First-principles data

We ran r2SCAN on a (151)-oriented orthorhombic Sc₂Ir₃Al surface (Cmmm) and found that its surface formation energy is 2.20 J/m².
When a (110)-oriented orthorhombic LiSi₂N₃ surface (Cmc2₁) is calculated with r2SCAN+rVV10, the surface formation energy is 2.05 J/m².
When a (100)-oriented orthorhombic Ta₅V surface (Cmmm) is calculated with PBEsol, the surface formation energy is 2.57 J/m².
When a (112)-oriented tetragonal Cu₂BeGeTe₄ surface (I4̄) is calculated with r2SCAN (remark: may be polar), the surface formation energy is 0.42 J/m².
When a (111)-oriented orthorhombic Sr₅Al₆O₁₄ surface (Cmc2₁) is calculated with r2SCAN, the surface formation energy is 1.11 J/m².
When a (112̄0)-oriented rhombohedral tricalcium aluminate surface (R3̄) is calculated with r2SCAN, the surface formation energy is 1.43 J/m².
When the (110) surface of Mg2Cd3Se5 (Cmc21) is calculated with r2SCAN, the surface formation energy is 0.40 J/m².
We ran r2SCAN+rVV10 on the (40-1) surface of Y6CN2 (C2/m) and found that its surface formation energy is 1.34 J/m².
We ran r2SCAN on a (112̄0)-oriented rhombohedral Li₂Sr₂Mg₁₅ surface (R3̄m) and found that its surface formation energy is 0.70 J/m².
We ran r2SCAN on the (110) surface of NbO(AsO4) (Cc) and found that its surface formation energy is 1.03 J/m².
When a (111)-oriented eta-carbide-type Mo₃Fe₃N surface is calculated with r2SCAN, the surface formation energy is 2.37 J/m².
When a (112̄0)-oriented rhombohedral Ba₂BiIrO₆ surface (R3̄) is calculated with r2SCAN, the surface formation energy is 0.69 J/m².